PBEsol run on ordered PtGeTe₀.₅S₀.₅ (space group #4), 10 GPa finished: volume = 18 Å³ per atom
r2SCAN run on CuAu-ordered Al₀.₅Ga₀.₅N (space group #115) finished: volume = 11 Å³ per atom
PBEsol run on Na₂MgZrSe₄ (space group #10), under biaxial strain of -0.5% in the (010) plane finished: lowest optical phonon at the zone centre (negative if imaginary) = 48.68 cm⁻¹
LDA run on CdHg₂STe₂ (space group #21) finished: density of states within about 0.2 eV of the Fermi level = 0.037 states/eV per atom
HSE06+D3(BJ) run on MgPb2I6 (space group C2/m) finished: formation energy = -1.2 eV per atom
HSE06 run on AlB3As4 (space group Cm) finished: calculated band gap = 1.2 eV
optB88-vdW run on K₆H₄IBr (space group #12) finished: calculated smallest direct gap = 3.700 eV
r2SCAN run on Ba₄PBr₅ (space group #71) finished: density = 4.067 g/cm³, mean distance to the nearest neighbour = 3.248 Å, lattice constant a = 4.877 Å, lattice constant b = 8.826 Å, lattice constant c = 18.59 Å, mean distance from Br to its 3 nearest neighbours = 3.283 Å
rSCAN run on ordered Mg₀.₅Zn₀.₅Pt₃ (space group #225) finished: formation energy = -0.5 eV per atom
GFN1-xTB (tight binding) run on InGa₂N₃ (space group #156), under biaxial strain of +1.2% in the (0001) plane finished: energy relative to the unstrained cell = 2.273 meV/atom, mean in-plane stress, positive in tension = 2.059 GPa
PBEsol run on SnGe2Se6 (space group C2/c) (remark: doubtful) finished: mean electronic relative permittivity = 9.255, long-wavelength refractive index (mean over directions) = 3.042
WC run on Pb₂CdSn₂S₅ (space group #166) finished: calculated band gap = 0.2 eV
PBEsol run on HP-Bi2O3 (space group P31c), +1.6% biaxial strain in the (10-10) plane finished: static dielectric constant = 44; vs experiment: unstrained Bi2O3 (P21/c): static permittivity = 18.2 (298 K, at 2 MHz)
CHGNet 0.3.0 (machine-learned potential) run on W2NiAl3 (space group R-3m), -4.5% uniaxial strain along [0001], other dimensions held (remark: without LO-TO splitting) finished: highest zone-center phonon = 525 cm⁻¹
HSE06 run on Sn3NO4F3 (space group R3) (remark: doubtful: two programs disagree under PBEsol) finished: calculated band gap = 3.0 eV
HISS run on NaAlSe2 (space group C2/c), +1.6% biaxial strain in the (001) plane finished: calculated band gap = 4.1 eV